Computed values

We ran r2SCAN on strontium tin zirconium oxide (Sr2SnZrO6) [I4/m, #87] and found that its E_f is -3.09 eV atom⁻¹.